HfS3 in P21/m, -0.5% uniaxial strain along [010]
functional: HSE06+D3
longest Hf bond length in the first coordination shell: 2.696 Å
average strain perpendicular to the loading direction: 0.136 %

Na2CaHfTe4 (sodium calcium hafnium telluride) in P2/m, no. 10, biaxially strained by +1% in the (010) plane
functional: DFT-HSE06
longest Hf bond length in the first coordination shell: 2.951 Å
lattice strain Δd/d_0 of the (010) planes: -0.473 %

Hf3SiC in Cmcm
functional: DFT-r2SCAN
longest Hf bond length in the first coordination shell: 2.286 Å

intermetallic Hf4Mn in Ibam, no. 72
functional: DFT-PBEsol
longest Hf bond length in the first coordination shell: 3.450 Å

HfTiMo2O10 (hafnium titanium molybdenum oxide) in P-1, no. 2
functional: DFT-r2SCAN
longest Hf bond length in the first coordination shell: 2.129 Å

Hf2Nb3MoN6 (hafnium niobium molybdenum nitride) in Amm2, no. 38, biaxially strained by -2% in the (001) plane
functional: DFT-r2SCAN
longest Hf bond length in the first coordination shell: 2.294 Å
lattice strain Δd/d_0 of the (001) planes: 1.321 %

CaPb2Hf3O9 (calcium lead hafnium oxide) in Cmmm, no. 65, P = 3 GPa
functional: DFT-r2SCAN
longest Hf bond length in the first coordination shell: 2.056 Å
volumetric strain: -1.589 %

cotunnite HfO2 in Pnma, -1% uniaxial strain along [010]
functional: DFT-r2SCAN
longest Hf bond length in the first coordination shell: 2.525 Å
average strain perpendicular to the loading direction: 0.249 %

Hf3ZrPd4Ge4 (hafnium zirconium palladium germanide) in Cm, no. 8, +1% uniaxial strain parallel to [100]
functional: DFT-r2SCAN
longest Hf bond length in the first coordination shell: 3.351 Å
average strain perpendicular to the loading direction: -0.248 %

HfTiVSe6 (hafnium titanium vanadium selenide) in Cm, no. 8, +3% uniaxial strain parallel to [010]
functional: r2SCAN+D3(BJ)
longest Hf bond length in the first coordination shell: 2.656 Å
average strain perpendicular to the loading direction: -0.836 %

HfAlGe (hafnium aluminum germanide) in Cmcm, no. 63
functional: DFT-r2SCAN
longest Hf bond length in the first coordination shell: 3.300 Å

HfTa2Te6 (hafnium tantalum telluride) in C2/m, no. 12, P = 3 GPa
functional: r2SCAN+D3(BJ)
longest Hf bond length in the first coordination shell: 2.830 Å
volumetric strain: -7.211 %

HfCoSi (hafnium cobalt silicide) in Pnma, no. 62, biaxially strained by +1.2% in the (001) plane
functional: DFT-r2SCAN
longest Hf bond length in the first coordination shell: 3.335 Å
lattice strain Δd/d_0 of the (001) planes: -1.029 %

ZrHfO2Se2 in Pmm2, no. 25, P = 2 GPa
functional: DFT-PBEsol
longest Hf bond length in the first coordination shell: 1.965 Å
volumetric strain: -1.888 %

intermetallic Ti12HfIn3 in Imm2, no. 44, P = 6 GPa
functional: DFT-r2SCAN
longest Hf bond length in the first coordination shell: 2.931 Å
volumetric strain: -4.711 %

HfRh5 in Cmmm
functional: DFT-r2SCAN
longest Hf bond length in the first coordination shell: 2.792 Å